Calculated properties

Within r²SCAN, the (110) surface of Ga3AlP4 (P-43m) (ending in GaAlP2 over Ga2P2, from the bulk band edges) is found to have an electron affinity of 3.73 eV. The (001) face of Bi3Ba5O (I4/mcm) (1.5 Ba (out of 2 Ba) termination above BiO, from the bulk band edges) was studied in r2SCAN+rVV10, where its electron affinity equals 2.25 eV. Within HSE06, the (100) face of DyLiRb2Br6 (Fm-3m) (half a plane of Rb2Br2 termination above LiDyBr4, from the bulk band edges) (remark: 4f levels left out) is found to have an electron affinity of 1.29 eV. Within r²SCAN, the (10-10) face of Ti2HfSr3O9 (P-3m1) (half a plane of O termination above SrTiO, 2 O and SrHfO, from the bulk band edges) is found to have an electron affinity of 4.00 eV. Within HSE06, the (100) face of K3OCl (Pnma) (2 K termination above Cl, from the bulk band edges) (remark: The ionisation energy lies outside the usual range, so it may be wrong) is found to have an electron affinity of -0.39 eV. Within HSE06, the (130) surface of HfSe3 (Cmcm) (ending in Se over Se and HfSe, from the bulk band edges) is found to have an electron affinity of 4.73 eV. Within r2SCAN+U, the (100) face of Rh2MnO4 (Fd-3m) (half a plane of Mn termination above 2 O, from the bulk band edges) is found to have an electron affinity of 3.29 eV. Within r²SCAN, the (101) surface of BaMoO4 (I41/amd) (ending in Ba over 2 O, from the bulk band edges) is found to have an electron affinity of 1.50 eV. Within r²SCAN, the (100) face of α-WLa2O6 (2 O termination above La2WO2, from the bulk band edges) is found to have an electron affinity of 4.19 eV. Within HSE06, the (11-20) face of VCr3AlS8 (R3m) (half a plane of Cr2S4 termination above AlCrVS4, from the bulk band edges) is found to have an electron affinity of 5.05 eV. Within r²SCAN, the (100) face of GdP5 (P21/m) (half a plane of Gd termination above 3 P, 2 P, 2 P, 3 P, 2 Gd and 3 P, from the bulk band edges) is found to have an electron affinity of 4.03 eV. Within r2SCAN+rVV10, the (001) face of C2H8Br3CuNO (P-1) (Br termination above H and Cu, from the bulk band edges) is found to have an electron affinity of 5.72 eV.